First-principles data

Crystal & Symmetry & Functional & Mean interatomic distance between niobium and its 11 nearest neighbouring atoms [Å] \\
\hline
Nb₅TiGe₂ & Amm2, No. 38 & DFT-r2SCAN & 2.880 \\